When Ba2SiSb4 (space group I-42d) is calculated with r2SCAN meta-GGA, the density ρ is 5.13 g/cm³, the energy relative to the most stable decomposition products is 81 meV atom⁻¹ and the cohesive energy is 3.39 eV/atom.
When Sb2TeSeS (space group R3m) is calculated with r²SCAN+rVV10, the mean atomic volume is 28.0 Å3/atom.
When Tl2Ti2O5 (space group C2/m) is calculated with r2SCAN meta-GGA, the total magnetic moment per atom is 0.00 μB/atom.
We ran r2SCAN meta-GGA on the AlV2O6(110) surface (space group P42/mnm) and found that its WF is 6.20 eV.
We ran r²SCAN+rVV10 on IrAsTe (space group P213) and found that its shear modulus is 104 GPa and its Young's modulus (Y) is 257 GPa.
We ran r²SCAN+U on CuTiO3 (space group P-1) (remark: without LO-TO splitting) and found that its maximum zone-center phonon frequency (no LO-TO splitting) is 735 1/cm.
We ran r2SCAN meta-GGA on HfMoTe2S2 (space group P3m1) and found that its density ρ is 6.36 g/cm³, its energy relative to the most stable decomposition products is 7 meV atom⁻¹ and its cohesive energy is 4.79 eV/atom.
When IrBe2 (space group Fddd) is calculated with r²SCAN+rVV10, the mean atomic volume is 10.1 Å3/atom.